When cleavage of iodine from surface-bound CH$_3$I, with CH$_3$ and I both staying adsorbed, on Al$_3$Ta(110) terminated by aluminum is calculated with harmonic transition-state theory on rev-vdW-DF2 (remark: this method missed its lab check on barriers), the log10(k$_f$/s⁻¹) at 200 °C is 7.4, the log10(k$_f$/s⁻¹) at 300 °C is 8.3, the log10(k$_f$/s⁻¹) at 400 °C is 9.0, the log₁₀(k_−1/s⁻¹), reverse step, per site with θ = 1 for each reacting adsorbate, T = 300 °C is -6.3 and the common logarithm of the reaction probability per molecule striking the surface from the gas at 300 °C is -2.8.

When the $\mathrm{Au_{Cu}}$ defect in cuprite copper(I) oxide is calculated with HSE06 hybrid DFT (remark: a further charge may be stable), the stable dopant charge state q (the only one) is 0.00 e.

We ran r²SCAN+rVV10 on the reaction O-SiHCl2* + H2O + H2O → O-SiHCl(OH)* + HCl + H2O (co-reactant's ligand exchange; following O-H* + SiHCl3 → O-SiHCl2* + HCl; the grafted Si is bonded to one O of the surface) on α-cristobalite SiO2(101) with 4.9 single silanols per nm² (1.63 nm² cell) (remark: not checked against measurements) and found that its ΔE$_{coads}$, both molecules before reaction, negative means bound is -1.37 eV, its reaction energy from separated reactants to separated products is -0.37 eV, its E(separated products, best site found) − E(separated reactants) is -0.42 eV, its E(adsorbed products) − E(separated reactants), before desorption is -1.23 eV and its total desorption energy of the two gaseous products is 0.87 eV.

When a Ga atom (bonded to 5 O; 2.57 Å from the defect) at interstitial H (charge -1; as a hydroxyl; nearest metals Ga at 2.5 Å, Ga at 2.6 Å, Zn at 2.6 Å, In at 2.7 Å and Ga at 2.8 Å) in amorphous InGaZnO$_4$ quenched at 270 K/ps is calculated with HSE06 on r²SCAN geometries (remark: such values missed their lab check; a learned potential made the glass; it may ionize in a larger cell; metals trap two of the electrons, and in HSE06 such forms are almost never as stable as charge +1; includes a lasting rearrangement of the glass), the NQCC C_Q for Ga-71 is 28.7 MHz.

When non-polar orthorhombic (Pbcn) HfO2 with In on 6.25% of the cation sites and compensating vacancies on 1.56% of the O sites (stress-free, one quasi-random Hf30In2O63 cell) is calculated with HSE06 on r²SCAN+rVV10 geometries (remark: not checked against measurements), the calculated bandgap energy (counting any defect levels) is 4.80 eV.

When dissociative electron attachment to gas-phase IrO$_2$F$_2$ yielding IrOF$_2$⁻ + O is calculated with CCSD(T)//ωB97X-D3(BJ) (remark: not checked against measurements; a large triples correction), the thermochemical threshold at 0 K is 0.24 eV.

When the $\mathrm{Al_{i}}$ defect in Al-Li compound Al$_3$Li in Pm-3m (in an interstitial hole (non-split), lowest formation energy among the sites found) is calculated with r²SCAN + dilute-defect thermodynamics with r²SCAN vibrations (remark: not checked against measurements), the log10 c$_{eq}$ (per lattice site) at 400 °C, stoichiometric composition is -17.0, the log10 of the equilibrium defect concentration per lattice site at 400 °C with 0.2 at.% excess Al is -17.0 and the log10 of the equilibrium defect concentration per lattice site at 400 °C with 0.2 at.% excess Li is -17.0.

When an O atom (bonded to 2 Ga and 2 Zn; 3.67 Å from the defect) at an O vacancy (charge 0; the missing O was bonded to 2 Ga and 2 Zn; nearest metals Zn at 1.7 Å, Ga at 1.8 Å, Ga at 1.8 Å, Zn at 2.6 Å and Zn at 3.1 Å) in amorphous Ga-Zn oxide (Ga:Zn = 1:1) is calculated with HSE06 on r²SCAN geometries (remark: such values missed their lab check; a learned potential made the glass), the nuclear quadrupole coupling constant C_Q of ¹⁷O is -3.37 MHz.

We ran optB88-vdW//rev-vdW-DF2 on the reaction 4 CoAl(s) + Co(Me-amd)2(g) → 4 AlN(s) + 5 Co(s) + 7/2 C(s) + 9/2 CH4(g) (Me-amd: N,N'-dimethylacetamidinate) (remark: this method missed its lab check, putting depositions too far uphill) and found that its ZPE-uncorrected reaction energy (electronic energies only) is -12.29 eV, its Gibbs free energy of reaction at 200 °C and 1 bar partial pressure of each gas is -14.07 eV, its Gibbs free energy of reaction at 300 °C and 1 bar partial pressure of each gas is -14.35 eV and its Gibbs free energy of reaction at 400 °C and 1 bar partial pressure of each gas is -14.63 eV.

We ran HSE06 on r²SCAN+rVV10 geometries on orthorhombic Pca2₁ ZrO$_2$ (biaxial strain -1% in the (111) film plane, domain-wall-free switching along the path that swaps polar and spacer layers) and found that its calculated bandgap energy (at the transition state) is 5.87 eV.

When the gas-phase dissociative electron attachment e⁻ + ZrF3(NMe2) → ZrF2(NMe2)⁻ + F is calculated with r²SCAN-D4//ωB97X-D3(BJ) (remark: not checked against measurements), the thermochemical threshold at 0 K is 6.17 eV.

When the aqueous cleavage of the Si-Ge bond of SiH2(OH)-GeH3 (a cluster model of SiGe) by HF (3 further explicit waters, etchant at 1 mol/L, associative path) is calculated with ωB97M-V/SMD//B3LYP-D4 (remark: this method missed its lab check; ωB97M-V's barriers for Ge and SiGe are far above those from measured etch rates), the gas-phase electronic contribution to the activation free energy at 25 °C is 64.7 kJ mol⁻¹, the implicit-solvent correction to the activation free energy at 25 °C is -51.6 kJ mol⁻¹, the ΔZPVE term in ΔG‡ (25 °C) is 3.7 kJ mol⁻¹, the thermal enthalpy term ΔH‡_therm of the Gibbs energy of activation at 25 °C is 2.1 kJ mol⁻¹ and the contribution of the entropy of activation to ΔG‡ at 25 °C (−TΔS‡) is 40.9 kJ mol⁻¹.